{"compound": "tetragonal CuC₈H₁₆S₄I", "space_group": "I4, #79", "method": "r2SCAN+rVV10", "density [g/cm³]": 2.24}